SevenNet-l3i5 (machine-learned potential) gives ordered GaP0.5Sb0.5 in #115 (fixed Ga2AsSb cell) a C44 of 32.58 GPa, a ν_VRH of 0.215, a longitudinal sound velocity v_l (polycrystalline) of 4.098 km/s, an aggregate shear-wave velocity V_S of 2.468 km/s and an elastic-constant Debye temperature T_D of 272.2 K.
PET-OMAD-S (machine-learned potential) gives Pt6GaBi in #123 a C44 of 49.02 GPa, a ν_VRH of 0.395, a longitudinal sound velocity v_l (polycrystalline) of 3.686 km/s, an aggregate shear-wave velocity V_S of 1.537 km/s and an elastic-constant Debye temperature T_D of 205.5 K.
PET-MAD-S 1.6+D3(BJ) (machine-learned potential) gives ordered ZnSe0.25Te0.75 in #160 a C44 of 22.61 GPa.
MACE-MPA-0+D3(BJ) (machine-learned potential) predicts that ordered In0.5Ga0.5S in #160 has a C44 of 15.69 GPa.